First-principles data

Within r2SCAN+rVV10, a surface Ir atom (bonded to 9 Ir, and to Ti of the adsorbate; 0.1 Å above the adsorbate-free surface's top heavy atom) beside intact adsorbed TiBr4 on adsorbate-free Ir(111) (coverage 0.98 per nm²) is found to have a lower end of the Ir–Ir bond-length range of 2.66 Å, a maximum bond distance r<sub>max</sub>(Ir–Ir) of 2.81 Å and a length of the Ir-Ti bond to the adsorbed species of 2.35 Å.
The He<sub>i</sub> defect in dititanium nitride in P4<sub>2</sub>/mnm (another low site, He next to 4 Ti and 4 N, 1.93 Å from the nearest ideal Ti site) was studied in RPBE on rescaled r2SCAN geometries (remark: not checked against measurements), where its energy relative to the most stable r2SCAN site (He with 4 Ti and 1 N neighbors) excluding zero-point energy equals -0.03 eV.